Computed values

Within r²SCAN+rVV10, ordered Cd0.25Zn0.75Te (2 1 0) in P-43m, no. 215 (a half layer of Zn termination above Te, from the bulk band edges) is found to have an ionization energy of 5.46 eV.
Cu2BeGeTe4 (0 0 1) in I-4, no. 82 (a half layer of CuGe termination above 2 Te, from the bulk band edges) was studied in r²SCAN+rVV10, where its ionization energy equals 4.65 eV.